Calculated properties

r2SCAN+rVV10 run on C10H8B2N4F4 (#12) finished: Pugh's ductility index (B/G) = 2.35, P-wave velocity VP = 3.73 km s⁻¹, sound velocity vT (shear mode) = 1.94 km s⁻¹, mean sound speed = 2.17 km s⁻¹, θD = 307 K, minimum phonon thermal conductivity = 0.95 W/m·K
r2SCAN meta-GGA run on Tl2Ru2O7 pyrochlore finished: Pugh's ductility index (B/G) = 2.13, P-wave velocity VP = 5.60 km s⁻¹, sound velocity vT (shear mode) = 3.01 km s⁻¹, mean sound speed = 3.36 km s⁻¹, θD = 436 K, minimum phonon thermal conductivity = 1.2 W/m·K
r2SCAN+rVV10 run on C14H28MnN6O4S2 (#2) finished: Pugh's ductility index (B/G) = 2.17, P-wave velocity VP = 3.97 km s⁻¹, sound velocity vT (shear mode) = 2.12 km s⁻¹, mean sound speed = 2.37 km s⁻¹, θD = 334 K, minimum phonon thermal conductivity = 1.0 W/m·K
r2SCAN meta-GGA run on Ba2MgZn3Si4 (#115) (remark: metallic, and in good metals electrons carry most of the heat) finished: Pugh's ductility index (B/G) = 1.41, P-wave velocity VP = 5.05 km s⁻¹, sound velocity vT (shear mode) = 3.05 km s⁻¹, mean sound speed = 3.37 km s⁻¹, θD = 362 K, minimum phonon thermal conductivity = 0.81 W/m·K
r2SCAN meta-GGA run on full-Heusler Fe2NbAl (Fm-3m) finished: Pugh's ductility index (B/G) = 1.54, P-wave velocity VP = 7.48 km s⁻¹, sound velocity vT (shear mode) = 4.42 km s⁻¹, mean sound speed = 4.90 km s⁻¹, θD = 625 K, minimum phonon thermal conductivity = 1.7 W/m·K
r2SCAN meta-GGA run on Pd5GaAs (#123) (remark: metallic, and in good metals electrons carry most of the heat) finished: Pugh's ductility index (B/G) = 2.58, P-wave velocity VP = 4.96 km s⁻¹, sound velocity vT (shear mode) = 2.50 km s⁻¹, mean sound speed = 2.81 km s⁻¹, θD = 336 K, minimum phonon thermal conductivity = 0.90 W/m·K
r2SCAN meta-GGA run on Mg7Bi (#225) (remark: metallic, and in good metals electrons carry most of the heat) finished: Pugh's ductility index (B/G) = 2.01, P-wave velocity VP = 4.54 km s⁻¹, sound velocity vT (shear mode) = 2.48 km s⁻¹, mean sound speed = 2.77 km s⁻¹, θD = 288 K, minimum phonon thermal conductivity = 0.65 W/m·K
r2SCAN meta-GGA run on ScCrN2 (R-3m) finished: Pugh's ductility index (B/G) = 1.28, P-wave velocity VP = 9.67 km s⁻¹, sound velocity vT (shear mode) = 5.99 km s⁻¹, mean sound speed = 6.60 km s⁻¹, θD = 913 K, minimum phonon thermal conductivity = 2.6 W/m·K